Simulation summary

RuPdGa2 in P4/mmm, (110) surface, 4.3 Å film by mBEEF -> work function Φ 4.9 eV
NaGaAs in C2/m, (001) surface, 14.2 Å film by r2SCAN meta-GGA -> γ_surf 0.2 J m⁻²